LDA on r2SCAN+rVV10 geometries run on freestanding ZrO2 membrane with (010) faces and 6 cation layers, derived from the antipolar orthorhombic Pbca polymorph, HF adsorbed on both surfaces at 2 per 51 Å² each, indexed to lattice parameters 10.1, 5.3 and 5.1 Å (remark: not checked against measurements; sensitive to the arrangement of H) finished: abs. face-to-face vacuum-level offset = 0.01 eV